Simulation summary

When Si on Ga's site in Ag2Ga2TeS3 (C2) is calculated with DD-RSH-CAM, the transition level above valence band (+1/0) is 2.31 eV and the transition level below conduction band (+1/0) is 0.02 eV.